Computed values

We ran PBEsol on the band of the O-H stretch of OH bonded to Hf and Mo (one mode per cell) at the reacting site after the step O-MoF5* + H2O → O-MoF4(OH)* + HF (earlier: MoF6 binds at O-H and loses F as HF) on hydroxylated monoclinic HfO2(-111) with terminal and bridging OH densities of 2.3 and 2.3 nm⁻² respectively (1.3 nm² supercell) (remark: not checked against measurements; other bonds also changed, which the equation doesn't show; the product may have lower forms; rough, from few k-points) and found that its sum of the two in-plane components of the infrared intensity per cell is 60 km/mol. We ran rev-vdW-DF2 on an ordered monolayer of the phosphonic acid C18H39O3P (R-PO(OH)2 → RPO3H* + ½ H2, R = octadecyl) on (111) face of bare iridium (1-molecule cell, 3.93 molecules/nm²) (remark: this kind of calculation missed its lab check) and found that its ML thickness (top atom of uncoated substrate to top atom of film, leaving out H) is 18.9 angstrom. We ran r2SCAN on HSE06 geometries on Fe on Ga's site next to O on N's site in wurtzite GaN (space group P63mc) (charge 0, spin 2, about Cs symmetry, nucleus: Ga with 4 N at 1.91 to 1.97 Å, 3.18 Å from the atom with the most spin, mean of 2 alike) and found that its ⁶⁹Ga nuclear quadrupole coupling eQV_zz/h is -10.5 MHz and its spin-up minus spin-down electron count in the atom's Voronoi cell is 0.005 electrons. We ran r2SCAN+rVV10 on one HF molecule in amorphous SiO2 (at one cell's bottleneck, in a ring of 9 Si and 9 O atoms, centred 2.34 Å from the nearest atom of the undisturbed glass, closest contact H to O 1.68 Å, at the transition state) (remark: a learned potential made the glass) and found that its highest harmonic vibrational wavenumber of the guest in the rigid glass is 3640 cm-1, its 2nd highest harmonic frequency of the guest (host atoms fixed) is 770 cm-1, its 3rd highest harmonic frequency from the guest-only partial Hessian is 550 cm-1, its harmonic wavenumber ν̃ of the 4th highest guest mode in a rigid glass matrix is 230 cm-1 and its harmonic wavenumber ν̃ of the 5th highest guest mode in a rigid glass matrix is 130 cm-1. When gaseous SiI(OMe) (name: iodo(methoxo)silicon) is calculated with binary-encounter-Bethe (BEB) theory on G0W0 levels//ωB97X-D3(BJ) (remark: not checked against measurements), the position of the maximum in the electron ionisation cross-section is 62 eV. We ran DD-PBE0 on HSE06 geometries on Ta on Si's site in 4H-SiC (space group P63mc) (4H polytype, charge 0, spin 1/2, on the quasi-cubic site of Si, about C1 symmetry, nucleus: Si with 4 C at 1.87 to 1.90 Å, 3.21 Å from the atom with the most spin) (remark: not fully relaxed) and found that its spin-up minus spin-down electron count in the atom's Voronoi cell is 0.024 electrons. When the recoil ejection of Al from the surface of initially clean Al(110) surface with O at a coverage of 2.2 × 10¹⁴ cm⁻² (kick along the outward normal to Al, 6 Al-Al and 2 Al-O bonds to the surface, 1.29 Å below the highest atom, 0.90 nm² cell at 0 K, one trajectory at 8.335 eV recoil) is calculated with r2SCAN molecular dynamics, the spin moment inside the atomic spheres of the aluminum at 71.41 fs is 0.00 μB, the spin moment inside the atomic spheres of the aluminum at 83.03 fs is 0.00 μB, the spin moment inside the atomic spheres of the aluminum at 99.32 fs is 0.00 μB, the spin moment inside the atomic spheres of the aluminum at 119.92 fs is 0.09 μB and the spin moment inside the atomic spheres of the aluminum at 149.8 fs is 0.10 μB. When a Ga atom (bonded to 4 O; 3.62 Å from the defect) at an O vacancy holding one H (charge +1; as H on metal; the missing O was bonded to 2 Ga and 2 Zn; nearest metals Zn at 1.7 Å, Ga at 1.9 Å, Ga at 2.3 Å, Zn at 2.4 Å and Ga at 3.4 Å) in non-crystalline In–Ga–Zn oxide with [In]:[Ga]:[Zn] = 1:3:2 is calculated with LAK on r2SCAN geometries (remark: such values missed their lab check; a learned potential made the glass), the ⁷¹Ga NMR quadrupolar coupling parameter C_Q is 7.7 MHz.